A silicon dopant on a germanium site (5-fold site) in La3Pd4Ge4 (#12) (1/12 substitution) was studied in rev-vdW-DF2, where its mean density of states in a window of roughly ±0.4 eV centred on E_F equals 0.658 states/eV per atom.

Neutral antisite aluminum on the platinum sublattice in CaPtPdAl2 (#129) (simulation box of 40 atoms) was studied in PBEsol, where its mean density of states in a window of roughly ±0.4 eV centred on E_F equals 0.489 states/eV per atom.

Within PBEsol, a neutral gallium vacancy (4-fold site) in Ca3Ga4Al2 (#12) (simulation box of 27 atoms) is found to have a mean density of states in a window of roughly ±0.4 eV centred on E_F of 0.390 states/eV per atom.

Ca2Pt3PdAl4 (P-4m2) was studied in HSE06, where its mean density of states in a window of roughly ±0.4 eV centred on E_F equals 0.391 states/eV per atom.

Within HSE06, a zinc dopant on a copper site in Ti2FeIr2CuAl2 (#115) (1/4 substitution) is found to have a mean density of states in a window of roughly ±0.4 eV centred on E_F of 0.235 states/eV per atom.

Within HSEsol, a neutral phosphorus vacancy (site 2 of 3) in ordered NbAs0.375P0.625 (#35) (simulation box of 32 atoms) is found to have a mean density of states in a window of roughly ±0.4 eV centred on E_F of 0.255 states/eV per atom.

Within r2SCAN, Zr8Cr3Pt (#21) is found to have a mean density of states in a window of roughly ±0.4 eV centred on E_F of 1.236 states/eV per atom, an electron spin polarization in an energy window around E_F of -4.82 % and a maximum site-projected spin moment of 2.593 Bohr magnetons.

Cl substituting for O (next to 1 Cr and 2 Sc) in Sc2IrCrO8 (Cmmm) (12.5% Cl) was studied in PBEsol+SOC, where its mean density of states in a window of roughly ±0.4 eV centred on E_F equals 0.410 states/eV per atom, its net μ_spin per cell equals 1.701 Bohr magnetons, its maximum site-projected spin moment equals 1.977 Bohr magnetons and its max. abs. orbital moment on a single atom equals 0.159 Bohr magnetons.

A cerium dopant on a strontium site in infinite-layer SrCuO2 (1/8 substitution) was studied in r2SCAN+D3(BJ) (remark: doubtful), where its mean density of states in a window of roughly ±0.4 eV centred on E_F equals 0.261 states/eV per atom.

Within r2SCAN, L12 TaRh3 (#221) is found to have a mean density of states in a window of roughly ±0.4 eV centred on E_F of 0.556 states/eV per atom.

Ba3Zn4Ge2 (#12) was studied in SCAN+rVV10, where its mean density of states in a window of roughly ±0.4 eV centred on E_F equals 0.558 states/eV per atom.

Within r2SCAN, a zinc dopant on a platinum site in Pt3Cu4 (#146) (8.33% Zn-doped) is found to have a mean density of states in a window of roughly ±0.4 eV centred on E_F of 0.491 states/eV per atom.

Within PBEsol, a lead dopant on a silicon site (site 2 of 9) in ordered Ge0.5Si4.5C (#25) (1/36 substitution) is found to have a mean density of states in a window of roughly ±0.4 eV centred on E_F of 0.084 states/eV per atom.

A lead dopant on an antimony site (site 3 of 3) in La4Ni3Sb8 (#42) (1/16 substitution) was studied in HSEsol, where its mean density of states in a window of roughly ±0.4 eV centred on E_F equals 0.374 states/eV per atom.

Within HSE06, Fe6Ga2B (#157) is found to have a mean density of states in a window of roughly ±0.4 eV centred on E_F of 0.252 states/eV per atom, an electron spin polarization in an energy window around E_F of -50.48 % and a maximum site-projected spin moment of 2.937 Bohr magnetons.

Within r2SCAN+SOC, a neutral palladium vacancy in PdNi3GeSi3 (#6) (simulation box of 32 atoms) is found to have a mean density of states in a window of roughly ±0.4 eV centred on E_F of 0.295 states/eV per atom.